According to r2SCAN+rVV10, an inhibitor layer of hexamethyldisilazane (bound by SiMe3(NHSiMe3) + H* → SiC3H9* + SiC3H11N) on amorphous HfO$_2$ with 6.7×10¹⁴ OH/cm² (1.19 nm² periodic slab, molecular surface concentration 0.8 nm⁻²) (remark: one patch of a glass that a learned potential made; this layer may not form) has a mean d_Si-O at the adsorbate-surface interface of 1.63 Å, a mean Bader charge of the largest adsorbed fragment of a molecule of 0.83 e and a supercell dipole moment change from the uninhibited surface, positive when the positive end points to the vacuum of -0.01 e Å.
At the r2SCAN+rVV10 level, a full inhibitor layer of bis(dimethylamino)dimethylsilane (bound by SiMe2(NMe2)2 + H* → SiC4H12N* + C2H7N) on β-Si$_3$N$_4$(0001) with 6.0 OH/nm² and 6.0 NH/nm² (1.50 nm² periodic slab, molecular surface concentration 2.0 nm⁻²) (remark: the slab has a lower form) shows a mean d_Si-O at the adsorbate-surface interface of 1.65 Å, a mean Bader charge of the largest adsorbed fragment of a molecule of 0.87 e and a supercell dipole moment change from the uninhibited surface, positive when the positive end points to the vacuum of 1.25 e Å.
At the r2SCAN+rVV10 level, a full inhibitor layer of (dimethylamino)trimethylsilane (bound by SiMe3(NMe2) → SiC3H9* + C2H6N*, opening a bond of the surface) on amorphous SiO$_2$ bearing 4.1 fluorine atoms per square nanometer (1.45 nm² periodic slab, molecular surface concentration 0.7 nm⁻²) (remark: one more molecule would fit; one patch of a glass that a learned potential made; sensitive to the site; the slab has a lower form; this layer may not form) shows a mean d_Si-O at the adsorbate-surface interface of 1.66 Å, a mean Bader charge of the largest adsorbed fragment of a molecule of 0.90 e and a supercell dipole moment change from the uninhibited surface, positive when the positive end points to the vacuum of 0.44 e Å.
According to r2SCAN+rVV10, a full inhibitor layer of (dimethylamino)trimethylsilane (bound by SiMe3(NMe2) + H* → SiC3H9* + C2H7N) on (0001) facet of hexagonal La$_2$O$_3$ bearing 10.0 hydroxyl (OH) groups per square nanometer (1.20 nm² periodic slab, molecular surface concentration 2.5 nm⁻²) (remark: the slab has a lower form; this layer may not form) has a mean d_Si-O at the adsorbate-surface interface of 1.62 Å, a mean Bader charge of the largest adsorbed fragment of a molecule of 0.79 e and a supercell dipole moment change from the uninhibited surface, positive when the positive end points to the vacuum of -0.22 e Å.